DFT results

| compound | system | method | remark | result |
|---|---|---|---|---|
| freestanding monolayer h-BN | one impact of a neutral 5 eV F atom, perpendicular incidence, target point 0.1 Å from the highest B, line 0.10 Å from the top B atom and 1.38 Å from the top N atom, substrate at 0 K, depth zero at the host's highest atom and negative above it | r2SCAN molecular dynamics | one trajectory, not a mean | projectile–nearest-atom separation at 76.8 fs 3.07 Å |
| bare MgO(100) surface | one impact of a neutral 25 eV H atom, incident along the normal, aimed at a point 0.1 Å from the highest Mg atom, on a line that passes 0.10 Å from Mg at the top and 0.09 Å from O 2.1 Å below the top, slab at 0 K, depths below the host's highest atom, negative above it | r2SCAN molecular dynamics | the pseudopotentials make the closest collision's repulsion too high; one trajectory, not a mean | projectile–nearest-atom separation at 5.6 fs 1.11 Å; projectile–nearest-atom separation at 6.6 fs 1.80 Å; projectile–nearest-atom separation at 7.6 fs 2.48 Å; projectile–nearest-atom separation at 8.5 fs 2.89 Å; projectile–nearest-atom separation at 9.5 fs 3.37 Å |
| bare Mo(110) slab | one impact of a neutral 35 eV Ar atom, normal impact on a slab at 0 K, aimed 0.1 Å off center in the widest gap between top atoms, with top Mo atoms 1.56 and 1.72 Å off the incident axis, signed depth from the topmost host atom, negative outward | r2SCAN molecular dynamics | one trajectory, not a mean | projectile–nearest-atom separation at 1 fs 4.22 Å; projectile–nearest-atom separation at 6 fs 3.62 Å; projectile–nearest-atom separation at 11 fs 3.05 Å; projectile–nearest-atom separation at 16.1 fs 2.51 Å; projectile–nearest-atom separation at 21.3 fs 2.05 Å; projectile–nearest-atom separation at 27.1 fs 1.76 Å |
| clean Si(100)-p(2×2) asymmetric-dimer surface after addition of 13.5 F/nm² | one impact of a neutral 25 eV H atom, 0° off-normal, 0 K slab, initial line of flight 0.72 Å from F (1.0 Å above z = 0) and 1.81 Å from Si (0.2 Å below), depth z positive into the slab from the outermost host atom | r2SCAN molecular dynamics | one trajectory, not a mean | projectile–nearest-atom separation at 5.7 fs 1.41 Å; projectile–nearest-atom separation at 6.6 fs 1.01 Å; projectile–nearest-atom separation at 12.5 fs 0.78 Å; projectile–nearest-atom separation at 15.4 fs 1.51 Å; projectile–nearest-atom separation at 25.3 fs 1.25 Å; projectile–nearest-atom separation at 34.7 fs 1.80 Å |
| GaN(0001) with three Cl for every four top Ga atoms | one impact of a neutral 15 eV Ar atom, normal incidence, aimed 0.1 Å from the highest atom (Cl), path passing 0.13 Å from Cl 2.1 Å above the top and 0.40 Å from Ga at the top, slab at 0 K, depth below the host's highest atom (negative above) | r2SCAN molecular dynamics | one trajectory, not a mean | projectile–nearest-atom separation at 1.3 fs 3.69 Å; projectile–nearest-atom separation at 8.9 fs 3.04 Å; projectile–nearest-atom separation at 16.6 fs 2.40 Å; projectile–nearest-atom separation at 25.1 fs 1.86 Å; projectile–nearest-atom separation at 29.7 fs 1.78 Å; projectile–nearest-atom separation at 54.2 fs 2.46 Å |
| a-SiO2 bearing 4.1 Si–CH3 groups per nm² | one impact of a neutral 25 eV Ar atom, 0° incidence, line of flight 0.98 Å from a H atom sitting 1.2 Å above the top and 1.54 Å from another H atom sitting 1.4 Å above the top, T_slab = 0 K, depths below the topmost host atom (negative above) | r2SCAN molecular dynamics | one trajectory, not a mean; a learned potential made the glass | projectile–nearest-atom separation at 1.2 fs 2.96 Å; projectile–nearest-atom separation at 7.1 fs 2.36 Å; projectile–nearest-atom separation at 13.1 fs 1.90 Å; projectile–nearest-atom separation at 19.4 fs 1.85 Å; projectile–nearest-atom separation at 26.3 fs 1.98 Å; projectile–nearest-atom separation at 34.9 fs 1.81 Å |
| reconstructed β-Si3N4(0001) surface, free of adsorbates | one impact of a neutral 15 eV Ar atom, normal-incidence trajectory aimed 0.1 Å off the highest atom (N), 0.10 Å from N at the top and 1.47 Å from Si at depth 0.6 Å below the top, slab at 0 K, depths from the highest host atom, positive downward | r2SCAN molecular dynamics | one trajectory, not a mean | projectile–nearest-atom separation at 1.3 fs 3.39 Å; projectile–nearest-atom separation at 8.9 fs 2.75 Å; projectile–nearest-atom separation at 16.8 fs 2.14 Å; projectile–nearest-atom separation at 25.9 fs 1.82 Å; projectile–nearest-atom separation at 50.4 fs 2.37 Å; projectile–nearest-atom separation at 92.4 fs 2.30 Å |
| monolayer of WS2 | one impact of a neutral 15 eV Ar atom, incident along the normal, aimed at a point 0.1 Å from the highest atom, which is S, on a line that passes 0.10 Å from S at the top and 1.73 Å from W 1.6 Å below the top, slab at 0 K, depths below the host's highest atom, negative above it | r2SCAN molecular dynamics | one trajectory, not a mean | projectile–nearest-atom separation at 81.5 fs 2.44 Å; projectile–nearest-atom separation at 96.8 fs 2.97 Å; projectile–nearest-atom separation at 110.6 fs 3.74 Å |
| monolayer of WSe2 | one impact of a neutral 25 eV Xe atom, incident along the normal, on a line that passes 0.51 Å from Se at the top and 1.48 Å from W 1.7 Å below the top, slab at 0 K, depths below the host's highest atom, negative above it | r2SCAN molecular dynamics | one trajectory, not a mean | projectile–nearest-atom separation at 1.3 fs 4.25 Å; projectile–nearest-atom separation at 11.6 fs 3.64 Å; projectile–nearest-atom separation at 22.3 fs 3.00 Å; projectile–nearest-atom separation at 33.4 fs 2.40 Å; projectile–nearest-atom separation at 46.1 fs 2.00 Å; projectile–nearest-atom separation at 49.3 fs 2.00 Å |
| bare W(100) slab | one impact of a neutral 15 eV He atom, 0° off-normal, 0 K slab, initial line of flight 1.18 Å from W in the top layer and 1.37 Å from W at z = 1.5 Å, depth z positive into the slab from the outermost host atom | r2SCAN molecular dynamics | one trajectory, not a mean | projectile–nearest-atom separation at 436.4 fs 1.69 Å |
| bare Si0.5Ge0.5(100), with buckled dimers (p(2×2)) | one impact of a neutral 5 eV H atom, incident along the normal, on a line that passes 0.80 Å from Ge at the top and 1.81 Å from Ge 1.5 Å below the top, slab at 0 K, depths below the host's highest atom, negative above it | r2SCAN molecular dynamics | one trajectory, not a mean | projectile–nearest-atom separation at 0.3 fs 3.16 Å; projectile–nearest-atom separation at 2.3 fs 2.56 Å; projectile–nearest-atom separation at 4.2 fs 1.96 Å; projectile–nearest-atom separation at 6 fs 1.38 Å; projectile–nearest-atom separation at 7.7 fs 1.04 Å; projectile–nearest-atom separation at 8.4 fs 1.12 Å |